According to r2SCAN+rVV10, the reaction H* + H* → H2(g) (recombinative desorption) at an adatom and the nearest rest atom (Ge-H and Ge-H) on otherwise clean Ge(111)-2×2 with adatoms (1.66 nm² cell) (remark: other bonds change too) has a R(H-H) in the transition-state geometry, new bond of 0.88 angstrom, a TS bond length of the shorter of the two Ge–H bonds that are cleaved of 1.90 angstrom, a R(Ge-H) in the transition-state geometry, longer of the two bonds broken of 2.00 angstrom and a lower bound on ν_imag at the transition state of 138 cm^-1.

According to r2SCAN+rVV10, the reaction N-H* + Si3H8 → N-SiH(SiH3)2* + H2 on a-Si2N2O with NH2, OH and NH surface densities of 1.7, 3.4 and 3.4 nm⁻² (1.18 nm² of surface per supercell) (remark: one patch of a glass that a learned potential made; the slab has a lower form) has a H-H separation at the saddle point (bond formed in the reaction) of 1.57 angstrom, a Si–N separation at the saddle point for the bond that forms of 2.01 angstrom, a H–N separation at the saddle point for the bond that forms of 1.04 angstrom, a shorter of the two scissile nitrogen–hydrogen bond distances at the transition state of 1.05 angstrom, a longer of the two scissile N–H bond lengths in the TS geometry of 2.08 angstrom and a dTS(Si–H) of the bond cleaved in the reaction of 1.57 angstrom.

At the r2SCAN+rVV10 level, the reaction H* + H* → H2(g) (recombinative desorption) with one atom from each of two neighbouring top atoms that aren't dimerised (GeH-H and GeH-H) on H-covered Si(001)-2×1, with its top three layers of Ge (2.36 nm² cell) shows a R(H-H) in the transition-state geometry, new bond of 0.76 angstrom, a TS bond length of the shorter of the two Ge–H bonds that are cleaved of 2.55 angstrom, a R(Ge-H) in the transition-state geometry, longer of the two bonds broken of 2.59 angstrom and a lower bound on ν_imag at the transition state of 372 cm^-1.

According to r2SCAN+rVV10, the reaction H* + H* → H2(g) (recombinative desorption) at neighbouring atoms of two dimers in one row (Si-H and Si-H) on otherwise clean Si(001)-2×1 in which one Sn atom replaces the first atom's dimer partner (slab model with a 2.36 nm² lateral cell) has a R(H-H) in the transition-state geometry, new bond of 0.90 angstrom, a TS bond length of the shorter of the two Si–H bonds that are cleaved of 1.93 angstrom, a R(Si-H) in the transition-state geometry, longer of the two bonds broken of 2.02 angstrom and a lower bound on ν_imag at the transition state of 321 cm^-1.